DFT results

The neutral Caᵢ defect in Ca₂AgGa₃Al₄ (P-4m2) (vs. pure elements, 30 atoms/cell) was studied in r2SCAN meta-GGA, where its defect formation energy equals 2.9 eV.
The neutral V_As defect (site 3 of 3) in InGa₆P₄As₃ (Cm) (vs. pure elements, 42 atoms/cell) was studied in r²SCAN+D3(BJ) (remark: doubtful), where its defect formation energy equals 3.9 eV.